Simulation summary

Task: estimate the HSE06 result for CsLiZrF6 [P312] (+3% biaxial strain in the (0001) plane, other dimensions held).
Answer: ⟨dNN⟩ 2.152 Å, shortest Li nearest-neighbour distance 2.136 Å and first-shell Li bond distance (max.) 2.136 Å